{"compound": "Ni2ZnGe", "space_group": "Fm-3m", "method": "r2SCAN meta-GGA", "dω_max/dP [cm-1/GPa]": 2.9, "Grüneisen parameter of the highest-frequency mode": 2.37, "lowest mode Grüneisen constant from 50 cm-1 upwards": 2.19, "bulk modulus [GPa]": 177}
{"compound": "K2NiF4-type Sr2FeO4", "method": "r2SCAN+U", "dω_max/dP [cm-1/GPa]": 9.0, "Grüneisen parameter of the highest-frequency mode": 2.01, "lowest mode Grüneisen constant from 50 cm-1 upwards": 0.96, "bulk modulus [GPa]": 126}
{"compound": "VNiSi", "space_group": "Pnma", "method": "r2SCAN meta-GGA", "dω_max/dP [cm-1/GPa]": 4.1, "Grüneisen parameter of the highest-frequency mode": 1.58, "lowest mode Grüneisen constant from 50 cm-1 upwards": -0.4, "bulk modulus [GPa]": 169}
{"compound": "ordered Hf0.25Zr0.75O2", "space_group": "I-42m", "method": "r2SCAN meta-GGA", "dω_max/dP [cm-1/GPa]": 1.9, "Grüneisen parameter of the highest-frequency mode": 0.49, "bulk modulus [GPa]": 185}